Within r²SCAN, an O atom (bonded to 1 In, 2 Ga and 1 Zn; 3.37 Å from the defect) at an O vacancy holding one H (charge -1; as H on metal; the missing O was bonded to 2 In and 1 Zn; nearest metals Zn at 1.4 Å, Ga at 1.5 Å, In at 2.4 Å, Zn at 2.9 Å and Zn at 3.5 Å) in amorphous InGaZnO4 (cooled at 3 K/ps) (remark: such values missed their lab check; a learned potential made the glass; metals trap two of the electrons, and in HSE06 such forms are almost never as stable as charge +1) is found to have a ¹⁷O quadrupole coupling constant (C_Q) of -2.14 MHz and an asymmetry ηQ of the quadrupole coupling tensor of 0.27.